AlTi2O5 (Cmcm), (110) surface / r²SCAN / surface formation energy 0.95 J/m²
Sr6MgSn(BO3)6(02-21) surface (R-3) / r²SCAN / surface formation energy 1.00 J/m²
spinel Mn ferrite(310) surface (Fd-3m) / r2SCAN+U / surface formation energy 1.44 J/m²
BiAlSeCl4 (I-4), (110) surface / r2SCAN+rVV10 / surface formation energy 0.22 J/m²
ordered Hf0.25Zr0.75N(01-18) surface (R-3m) / r²SCAN / surface formation energy 1.59 J/m²
Zr5AlPb2(321) surface (I4/mcm) / r²SCAN / surface formation energy 1.59 J/m²
Ca3Al2Sb4(100) surface (Pnnm) / r²SCAN / surface formation energy 0.50 J/m²
wurtzite magnesium telluride(20-21) surface (P6_3mc) / r²SCAN (remark: may be polar) / surface formation energy 0.49 J/m²
RbCeTe2 (R-3m), (10-17) surface / r2SCAN+rVV10 / surface formation energy 0.43 J/m²
aluminum antimonide (AlSb) (F-43m), (331) surface plane / r²SCAN (remark: may be polar) / surface formation energy 0.86 J/m²
Mn3Co4Ge6(001) surface (Cmm2) / r²SCAN / surface formation energy 1.27 J/m²
AgCd2InSe4(010) surface (Cm) / r2SCAN+rVV10 / surface formation energy 0.43 J/m²
Zn2GeSiN4 (P21), (302) surface / r²SCAN (remark: may be polar) / surface formation energy 2.13 J/m²
CdWN2(10-15) surface (P6_3/mmc) / r²SCAN / surface formation energy 1.18 J/m²
SrLuCuSe3(001) surface (Cmcm) / r²SCAN / surface formation energy 0.60 J/m²
NiIr3(110) surface (I4/mmm) / r2SCAN+rVV10 / surface formation energy 3.22 J/m²
NiS3O9(20-1) surface (Cc) / r2SCAN+U (remark: may be polar) / surface formation energy 0.34 J/m²
Sr3P14 (P21/c), (011) surface / r²SCAN / surface formation energy 0.33 J/m²
Tl2HfSeS2(100) surface (P2_1/m) / r2SCAN+rVV10 / surface formation energy 0.30 J/m²
scheelite-type lithium samarium molybdate(100) surface (I-4) / r²SCAN / surface formation energy 0.88 J/m²
CaAg2Zn3(30-31) surface (P6/mmm) / r²SCAN / surface formation energy 0.99 J/m²
thallium borohydride (TlBH4) (P4_2/nmc), (111) surface plane / r²SCAN / surface formation energy 0.11 J/m²
MgZr2Ga2(111) surface (P4/mbm) / r²SCAN / surface formation energy 1.84 J/m²
Zr3VFe8 (R3m), (01-18) surface / r²SCAN / surface formation energy 2.43 J/m²
Hf6In2N(0001) surface (P-3m1) / r²SCAN / surface formation energy 1.83 J/m²
Ni2Rh(110) surface (Immm) / r²SCAN / surface formation energy 2.03 J/m²
BaSrLuBiO6(210) surface (F-43m) / r²SCAN (remark: may be polar) / surface formation energy 1.27 J/m²
germania (GeO2) (Fdd2), (101) surface plane / r²SCAN / surface formation energy 0.17 J/m²
ScAl3N4 (Pmn21), (110) surface / r²SCAN / surface formation energy 2.10 J/m²
Na3HgF7(112) surface (P1) / r²SCAN (remark: may be polar) / surface formation energy 0.24 J/m²
Ca3ZnO (Cmcm), (111) surface / r²SCAN / surface formation energy 0.55 J/m²
LuZnGaO4(10-11) surface (R3m) / r²SCAN / surface formation energy 1.08 J/m²